Calculated properties

We ran LDA on rs-GaN with 33.3 cation% Ca and 16.7 cation% Ta (stress-free, Ga$_{24}$Ca$_{16}$Ta$_{8}$N$_{48}$ SQS supercell, one configuration) (remark: the same calculation in r2SCAN+rVV10 missed its lab check) and found that its ΔE vs. wurtzite (B4) is 76.2 meV per formula unit.
We ran r2SCAN+rVV10 on a substrate-free Hf$_{0.5}$Zr$_{0.5}$O$_{2}$ film 8 cation layers thick, cut parallel to the (110) plane of the tetragonal P42/nmc crystal (indexed with a = 3.6 Å, b = 3.6 Å, c = 5.2 Å, alternating Hf/Zr layers, no adsorbates) (remark: not checked against measurements; it may have no barrier to the lower form; only metastable) and found that its ECN of cation layer 1 from each surface, averaged over the two sides is 4.9, its ECN of cation layer 2 from each surface, averaged over the two sides is 6.3, its ECN of cation layer 3 from each surface, averaged over the two sides is 6.5 and its ECN of cation layer 4 from each surface, averaged over the two sides is 6.5.
When Si [Fd-3m] (under a constant hydrostatic tension of 2 GPa, in shear on (111) along [11-2], other stresses relaxed, stress and strain counted from the hydrostatic state) is calculated with r2SCAN, the smallest silicon–silicon separation at maximum stress between atoms that were neighbours at zero strain is 2.35 Å and the maximum Si-Si distance at maximum stress among pairs that are neighbors at zero strain is 2.45 Å.
We ran rev-vdW-DF2//r2SCAN+rVV10 on the reaction Hf(NO3)4 → Hf(NO3)3* + NO3* (with one of the surface's OH pulled off it and onto the Hf) on OH-terminated amorphous Ta$_{2}$O$_{5}$ (4.7 OH nm⁻²) (1.27 nm² supercell) (remark: not checked against measurements; one patch of a glass that a learned potential made; the slab has a lower form) and found that its energy change of reaction from isolated reactants to adsorbed products is -1.47 eV.
We ran r2SCAN ΔSCF on r2SCAN+rVV10 geometries on a C atom (in C5H5; bonded to H and 2 C, and to Rh of the surface; one of 5 alike) of the adsorbed product of the step RuCp2 → Ru(C5H5)* + C5H5* on adsorbate-free Rh(111) (surface concentration Γ = 1.01 nm⁻²) (remark: not checked against measurements; the product may have lower forms) and found that its C 1s core-level shift (CLS) referenced to C with one H, 2 C and one Ru as neighbors in the free ruthenocene molecule, with the adsorbate-free substrate's work function added is -0.74 eV, its initial-state part of the C 1s shift (relative to C bonded to H, 2 C and Ru in gaseous RuCp2, after adding the adsorbate-free surface's work function) is 1.75 eV and its final-state (screening) part of the C 1s shift (relative to C bonded to H, 2 C and Ru in gaseous RuCp2, after adding the adsorbate-free surface's work function) is -2.49 eV.
When a Mn$_\text{Si}$ center in β-Si$_{3}$N$_{4}$ (spin magnetic moments of 4 and 5 μB in charge states -1 and -2, respectively) is calculated with DD-r2SCAN (remark: such values missed their lab check), the vertical emission energy for radiative electron capture at charge state -1 is 2.86 eV, the vertical photoionization energy for electron emission from charge state -2 is 4.56 eV, the vertical emission energy for radiative capture of a hole by the defect in charge state -2 is 2.39 eV and the optical ionization energy (vertical) for hole detrapping from charge -1 is 4.10 eV.
When F migration by the vacancy mechanism in monoclinic ZrO2 [P21/c] (path: the lowest for long-range travel within one plane, on O's site, paired with a vacancy of O, charge +3) is calculated with r2SCAN (remark: the pair may not be bound; a rival form or path lies close; not checked against measurements), the lowest principal value of the migration dipole tensor, P$_{saddle}$ − ⟨P$_{ground}$⟩ with the ground state averaged over its orientations (positive when it dilates the lattice) is -8.3 eV, the intermediate principal value of the saddle-point elastic dipole tensor relative to the orientation-averaged ground state (positive = expansive) is -1.8 eV and the maximum eigenvalue of the elastic dipole difference P$_{saddle}$ − ⟨P$_{gs}$⟩, with ⟨ ⟩ the average over orientations (positive = expansive) is 1.6 eV.
When an In atom (bonded to 6 O; 3.30 Å from the defect) at interstitial H (charge -1; as H on metal; nearest metals Zn at 1.9 Å, In at 2.0 Å, In at 2.2 Å, Zn at 3.2 Å and Ga at 3.3 Å) in amorphous In-Ga-Zn oxide (In:Ga:Zn = 5:1:6) is calculated with LAK on r2SCAN geometries (remark: such values missed their lab check, which had only other elements; a learned potential made the glass; usually not the lowest form at this charge), the C_Q (e²qQ/h) of ¹¹⁵In is 188 MHz.